DFT results

Within DFT-r2SCAN, Ce3Cu4Ge4 (Immm) is found to have a principal EFG component V$_{zz}$ at the Cu site of -1.65 ×10²¹ V/m², a (V$_{xx}$ − V$_{yy}$)/V$_{zz}$ at the Cu site of 0.73, a Cu NQCC (absolute value) of 8.76 MHz and a highest-frequency Cu NQR line of 4.76 MHz.
Within r2SCAN+rVV10, Y$_5$Si$_2$Sb$_2$ (Cmce) is found to have an interband ε$_2$ averaged over 800–2500 nm of 16.
Within r2SCAN shifted to the HSE06 gap + SOC, ScBiNa$_2$O$_4$ (P2/m) is found to have a direct optical absorption onset E$_{onset}$ at 1 μm⁻¹ of 3.08 eV, a theoretical absorption threshold measured from the band-gap energy of 0.23 eV, a direct optical absorption onset E$_{onset}$ at 10 μm⁻¹ of 3.62 eV, a direct absorption coefficient at 589 nm of 0.00 per μm and an ideal solar cell efficiency for a 0.5 μm thick absorber with direct absorption only of 3.2 %.
Within r2SCAN+rVV10, ordered TaSe$_{0.5}$S$_{1.5}$ (P$\bar{6}$m2) is found to have a shear modulus of elasticity of 30.1 GPa, a Young's modulus E of 75.9 GPa, a Poisson ratio (ν) of 0.26, a calculated density of 7.31 g/cm3, a bulk modulus of elasticity of 39.8 GPa and a universal anisotropy factor A$_U$ of 6.9.
Within r2SCAN+rVV10, PbRuF7 (P-1) is found to have an energy separation to the next valence band of the same spin of 0.00 eV.
Within r2SCAN+rVV10, VK$_2$As$_2$ (Ibam) is found to have an energy above the ground-state hull of 0.0 meV per atom, an E$_{coh}$ of 3.24 eV/atom and a calculated density of 3.16 g/cm3.
NdNaCs$_2$I$_6$ (Fm$\bar{3}$m) was studied in r2SCAN+rVV10, where its shortest Na–I distance equals 3.06 Å, its shortest Nd–I distance equals 3.08 Å and its shortest Cs–I distance equals 4.34 Å.
Within DFT-r2SCAN, GaLa$_2$Si$_2$ (C2/m) is found to have a free-carrier plasma frequency of 2.37 eV, a square root of the mean-square Fermi velocity of 4.18 ×10⁵ m/s, a ρλ of 38.6 ×10⁻¹⁶ Ω m², a minimum plasma energy ħω_p of 2.18 eV, a max. plasma freq. of 2.55 eV and a ρλ product along the best axis of 32.5 ×10⁻¹⁶ Ω m².
PtIr$_3$La$_2$Sb$_4$ (P$\bar{4}$m2) was studied in DFT-r2SCAN, where its ρλ along the worst axis equals 31.3 ×10⁻¹⁶ Ω m².
Within r2SCAN+rVV10, Pu$_3$Ac$_2$BaTe$_6$ (C2/m) is found to have a shortest Pu–Te distance of 3.17 Å, a shortest Ac–Te distance of 3.33 Å and a shortest Ba–Te distance of 3.38 Å.
RbHgPuSe3 (Cmcm) was studied in r2SCAN+rVV10, where its energy above the ground-state hull equals 0.0 meV per atom, its E$_{coh}$ equals 3.54 eV/atom, its calculated density equals 7.06 g/cm3 and its spin-orbit-corrected formation energy per atom equals -1.305 eV/atom.
Within DFT-r2SCAN, In$_2$Pd$_3$Ba (P6/mmm) is found to have an ε$_2$ at 0.5 eV excluding the intraband (Drude) term of 34, an ε$_2$ at 0.75 eV excluding the intraband (Drude) term of 26, an ε$_2$ at 1 eV excluding the intraband (Drude) term of 23, an ε$_2$ at 1.25 eV excluding the intraband (Drude) term of 23, an ε$_2$ at 1.5 eV excluding the intraband (Drude) term of 26 and an ε$_2$ at 2 eV excluding the intraband (Drude) term of 10.
Within r2SCAN+rVV10, C3H12Li2N6O7S (C2/c) is found to have a m*$_h$,b of 3.5 mₑ, a hole effective mass m$_h$* at 25° to the [101] axis of 10 mₑ and a hole effective mass m$_h$* at 18° to the [10$\bar{1}$] axis of 25 mₑ.
ZnSc$_4$S$_2$ (Cmcm) was studied in DFT-r2SCAN, where its Sc 3d partial density of states at the Fermi level per eV per Sc atom equals 1.07, its Zn 3d partial density of states at the Fermi level per eV per Zn atom equals 0.021 and its S 3p partial density of states at the Fermi level per eV per S atom equals 0.056.
CuCeKTe$_4$ (P4/nmm) was studied in r2SCAN+rVV10, where its Cu NQCC (absolute value) equals 10.2 MHz and its highest-frequency Cu NQR line equals 5.09 MHz.
Ba$_2$Pd$_6$GeBi (C2/m) was studied in DFT-r2SCAN, where its cell volume per atom equals 24 A^3/atom.
PuTl$_3$Na$_2$O$_6$ (C2/m) was studied in r2SCAN+U, where its largest sphere-integrated spin magnetisation equals 1.26 Bohr magnetons.
Within DFT-r2SCAN, SnRu$_2$Sc (P4/mmm) is found to have a Ru NQCC (absolute value) of 39.8 MHz, a highest-frequency Ru NQR line of 11.9 MHz, a principal EFG component V$_{zz}$ at the Sn site of -7.34 ×10²¹ V/m² and a (V$_{xx}$ − V$_{yy}$)/V$_{zz}$ at the Sn site of 0.00.
Zn$_2$Pd$_2$MgBa (P$\bar{3}$m1) was studied in DFT-r2SCAN, where its principal EFG component V$_{zz}$ at the Zn site equals 4.19 ×10²¹ V/m², its (V$_{xx}$ − V$_{yy}$)/V$_{zz}$ at the Zn site equals 0.00, its Zn NQCC (absolute value) equals 12.4 MHz and its highest-frequency Zn NQR line equals 3.71 MHz.
Within DFT-r2SCAN, ordered Li$_2$AuIn$_{0.5}$Al$_{0.5}$ (P$\bar{4}$m2) is found to have an electronic density of states at the Fermi level N(E$_F$) of 0.29 per eV per atom.
Al$_3$Mo$_{12}$Si (Pmmm) was studied in DFT-r2SCAN (remark: metallic, and in good metals electrons carry most of the heat), where its B/G equals 1.81, its longitudinal wave speed c$_L$ equals 6.94 km/s, its shear wave velocity equals 3.92 km/s, its Debye sound velocity v$_D$ equals 4.36 km/s, its Debye temperature equals 526 K and its minimum lattice thermal conductivity κ$_{min}$ equals 1.4 W/(m·K).
MnCuAuZn (F-43m) was studied in DFT-r2SCAN, where its average Bader volume per Mn atom equals 11.3 Å3, its average Bader volume per Cu atom equals 13.6 Å3, its average Bader volume per Au atom equals 21.0 Å3 and its average Bader volume per Zn atom equals 12.2 Å3.
Au$_5$Ag$_2$Sr$_4$ (P2/m) was studied in DFT-r2SCAN, where its ρλ along the worst axis equals 27.4 ×10⁻¹⁶ Ω m².
Within DFT-r2SCAN, TiBe$_2$Ca$_3$Si$_2$As$_6$O$_{20}$ (P$\bar{3}$c1) is found to have a 4p-projected electron count per As site in the occupied bands of 1.7, a centroid of the occupied As 4p PDOS (E$_{VBM}$ = 0) of -3.98 eV, a 2p-projected electron count per O site in the occupied bands of 5.1 and a centroid of the occupied O 2p PDOS (E$_{VBM}$ = 0) of -3.37 eV.